Computed values

formula, symmetry, functional, remark, total energy with respect to the P3221 structure [meV atom⁻¹]
HgS, P63/mmc, LDA, doubtful: it includes the strain energy of another functional's geometry, 179.1